Computed values

When indium-site tungsten in ZnInGaO₄ (R3m, rhombohedral) (ordered model, q = +2, 1 unpaired electron(s), no phonon–free-carrier scattering, 1×10²⁰ cm⁻³ defects, direction-averaged) is calculated with r2SCAN + T-matrix and Boltzmann transport (remark: this method missed its lab check on dopants that give free carriers; the defect's scattering is probably a little low; leaves out scattering by the defect's spin or reorientation; the change in the bonds probably reaches beyond the atoms calculated; the real, disordered material conducts heat much less well; probably a little high, from the phonon mesh), the lattice thermal conductivity reduction at 300 K is 26 % and the extra thermal resistivity at T = 300 K is 14 m K/kW.

When cobalt in an interstitial position in Si-I (q = +1, S = 2/2, without phonon–carrier scattering, n_def = 1×10²⁰ cm⁻³) is calculated with HSE06 (partly with r2SCAN force constants) + T-matrix and Boltzmann transport (remark: the same calculation in r2SCAN missed its lab check on dopants that give free carriers; leaves out scattering by the defect's spin or reorientation), the lattice thermal conductivity reduction at 300 K is 46 % and the extra thermal resistivity at T = 300 K is 4.8 m K/kW.

When aluminum-site platinum in wurtzite AlN (defect conc. 1E20/cm3, q = +1, 2 unpaired e⁻, directional avg., excl. free-carrier scattering) is calculated with PBEsol (partly with r2SCAN force constants) + T-matrix and Boltzmann transport (remark: the same calculation in r2SCAN missed its lab check on dopants that give free carriers; the defect's scattering is probably a little low; leaves out scattering by the defect's spin or reorientation), the lattice thermal conductivity reduction at 300 K is 69 % and the extra thermal resistivity at T = 300 K is 7.2 m K/kW.

We ran HSE06 (partly with r2SCAN force constants) + T-matrix and Boltzmann transport on interstitial Na in beta-Si3N4 (P63/m) (charge +1, no free-carrier scattering, 1e20 defects/cm³, averaged over directions) (remark: the same calculation in r2SCAN missed its lab check on dopants that give free carriers; the defect's scattering is probably a little low; this method makes the pure crystal's conductivity far too high; a defect's relative effect may be much too large; rough, as an atom is too loosely held to be harmonic) and found that its lattice thermal conductivity reduction at 300 K is 26 %.

When tantalum in an interstitial position in 4H-SiC (P6₃mc, hexagonal) (polytype 4H, defect charge +3, defect conc. 1E20/cm3, excl. free-carrier scattering, directional avg.) is calculated with r2SCAN + T-matrix and Boltzmann transport (remark: this method missed its lab check on dopants that give free carriers; the defect's scattering is probably a little low), the lattice thermal conductivity reduction at 300 K is 77 % and the extra thermal resistivity at T = 300 K is 7.8 m K/kW.

When aluminum in an interstitial position in zinc blende InP (F-43m, cubic) (defect charge +2, spin moment 1 μB, 1×10²⁰ defects per cm³, phonon-electron scattering not included) is calculated with r2SCAN + T-matrix and Boltzmann transport (remark: this method missed its lab check on dopants that give free carriers; the defect's scattering is probably a little low; leaves out scattering by the defect's spin or reorientation), the lattice thermal conductivity reduction at 300 K is 59 % and the extra thermal resistivity at T = 300 K is 22 m K/kW.

We ran HSE06 (partly with r2SCAN force constants) + T-matrix and Boltzmann transport on substitutional barium in cubic diamond (C) (q = +2, S = 2/2, without phonon–carrier scattering, n_def = 1×10²⁰ cm⁻³) (remark: the same calculation in r2SCAN missed its lab check on dopants that give free carriers; leaves out scattering by the defect's spin or reorientation; from a small supercell, whose images affect the defect strongly) and found that its lattice thermal conductivity reduction at 300 K is 84 % and its extra thermal resistivity at T = 300 K is 2.1 m K/kW.

We ran r2SCAN + T-matrix and Boltzmann transport on Mo on In's site in bixbyite In2O3 (Ia-3) (C2-symmetric In site, charge +2, 1 unpaired electron, no free-carrier scattering, 1e20 defects/cm³) (remark: this method missed its lab check on dopants that give free carriers; the defect's scattering is probably a little low; leaves out scattering by the defect's spin or reorientation) and found that its lattice thermal conductivity reduction at 300 K is 10 % and its extra thermal resistivity at T = 300 K is 8.3 m K/kW.

When aluminum-site tantalum in cubic AlAs (q = +2, defect density 1×10²⁰ cm⁻³, without phonon-carrier scattering) is calculated with r2SCAN + T-matrix and Boltzmann transport (remark: this method missed its lab check on dopants that give free carriers; the defect's scattering is probably a little low), the lattice thermal conductivity reduction at 300 K is 74 % and the extra thermal resistivity at T = 300 K is 29 m K/kW.

When silicon in an interstitial position in α-Ga₂O₃ (defect charge +4, conc. 1E20 cm-3, w/o free-carrier scattering, directional avg.) is calculated with PBEsol (partly with r2SCAN force constants) + T-matrix and Boltzmann transport (remark: the same calculation in r2SCAN missed its lab check on dopants that give free carriers; the defect's scattering is probably a little low), the lattice thermal conductivity reduction at 300 K is 28 % and the extra thermal resistivity at T = 300 K is 25 m K/kW.